First-principles data

formula & case & functional & shortest bond from adsorbate B to surface Ru [Å] & shortest bond from adsorbate H to surface Ru [Å] & longest B-H bond length within the adsorbate [Å] \\
\hline
BH$_{2}$ on Ru(10$\bar{1}$5) in the presence of preadsorbed acac (1.8 ligands/nm²) & 1.69 nm² cell, acac: acetylacetonate & rev-vdW-DF2 & 2.10 & 1.77 & 1.35 \\